Simulation summary

Q: What does r2SCAN+rVV10 give for Y4AuPTe2 (space group P2/m)?
A: The D(E_F) is 0.60 per eV per atom.

Task: estimate the r2SCAN shifted to the HSE06 gap result for monoclinic KHTeOF4 (space group P2_1, No. 4).
Answer: refractive index at 589 nm at 20° to the c axis 1.52, b-axis refractive index at 589 nm 1.58 and principal refractive index at 589 nm (36° from a) 1.59

Task: estimate the HSE result for orthorhombic Li2GeSeS2 (space group Cmc2_1, No. 36).
Answer: theoretical smallest direct gap 3.49 eV and bandgap calculated with spin–orbit coupling (SOC) 3.19 eV

Q: What does r2SCAN+U give for rhombohedral SrLaFe2O6 (space group R32, No. 155)?
A: The interband imaginary permittivity ε″ at 0.5 eV is 5.4, the interband imaginary permittivity ε″ at 0.75 eV is 5.4, the interband imaginary permittivity ε″ at 1 eV is 3.2, the interband imaginary permittivity ε″ at 1.25 eV is 1.5, the interband imaginary permittivity ε″ at 1.5 eV is 0.84 and the interband imaginary permittivity ε″ at 2 eV is 1.6.

Q: What does r²SCAN give for orthorhombic Mg8PtIn2 (space group Immm, No. 71)?
A: The width of the energy range where the principal components of Re ε differ in sign is 0.00 eV and the average imaginary part of the interband relative permittivity (800–2500 nm) is 33.

Task: estimate the r2SCAN+rVV10 result for triclinic LiAg2IBr6 (space group P1, No. 1).
Answer: electron density-of-states effective mass 5.8 m_0, N_c at room temperature 3.5e+20 cm⁻³, energy separation to the next conduction band 0.38 eV, valence-band hole effective mass 1.3 m_0, DOS effective mass m*_DOS (holes) 2.8 m_0 and N_v at room temperature 1.1e+20 cm⁻³

Q: What does r²SCAN give for monoclinic Ag2F3 (space group C2/c, No. 15)?
A: The bulk modulus K is 53 GPa.

Task: estimate the r2SCAN+rVV10 result for orthorhombic Ba2MgBi2 (space group Ibam, No. 72).
Answer: energy separation between the two highest valence bands 0.00 eV

Task: estimate the r²SCAN result for orthorhombic Ta5NbMo6 (space group Immm, No. 71).
Answer: real part ε_1 of the complex permittivity for 633 nm light -3.0 and imaginary relative permittivity (2nk) at 633 nm 17

Task: estimate the r²SCAN result for tetragonal ScMg2Cu (space group I4/mmm, No. 139).
Answer: position of the reflectivity dip 410 nm and R at the reflectance dip 43 %

Task: estimate the r²SCAN result for rhombohedral CaCu5In (space group R-3m, No. 166).
Answer: ΔH_f -0.16 eV atom⁻¹

Task: estimate the r²SCAN result for tetragonal CaYMgZn (space group P4mm, No. 99).
Answer: Drude plasma energy ħΩ_p 3.94 eV, √⟨v_F²⟩ 4.86 ×10⁵ m/s, electrical resistivity times electron MFP 16.6 ×10⁻¹⁶ Ω m², lowest Drude plasma frequency 3.86 eV, largest principal value of ω_p 3.97 eV and ρλ product along the best axis 16.0 ×10⁻¹⁶ Ω m²